Crystal; Space group; Method; Formation energy from the elements [eV/atom]
Ho2Ge2O7; P41212; r²SCAN; -2.88